Simulation summary

Crystal, Space group, Case, Theory, Magnetic moment per atom [μB/atom]
Co2NiCu, R3m, "(11-20) slab, 7.4 Å slab", r²SCAN, 1.1
Fe3Si, P63/mmc, "(0001) surface, 4.1 Å film", r²SCAN, 1.9